Calculated properties

compound, space group, case, theory, remark, V/N [Å³/atom]
intermetallic ScTiAu2, Pmm2, "m/n superlattice, m = 1, n = 1", DFT-r2SCAN, doubtful, 18.3
WBC, P2/c, "m/n superlattice, m = 2, n = 2", DFT-HSE06, -, 8.9
ordered Ta1.5Nb1.5Zn, R32, "m/n superlattice, m = 1, n = 1", DFT-r2SCAN, -, 17.0
gold nickel rhodium oxide (Au2NiRhO4), R-3m, "m/n superlattice, m = 1, n = 1", DFT-r2SCAN, -, 12.1
intermetallic Rh2PtTi4, R-3m, -, DFT-r2SCAN, -, 16.1
Hf2CoIrNi2Si6, R3m, "m/n superlattice, m = 2, n = 2", DFT-PBEsol, -, 14.9
Rb2InGaAs2H2, P3m1, "m/n superlattice, m = 2, n = 2", DFT-PBEsol, -, 24.3
strontium nickel platinum germanide (SrNiPtGe), P2/c, "m/n superlattice, m = 2, n = 2", DFT-r2SCAN, -, 20.8